First-principles data

| compound | space group | functional | mean magnitude of the group velocity on the Fermi surface [10⁵ m/s] |
|---|---|---|---|
| InAg | P3m1 | LDA | 9.158 |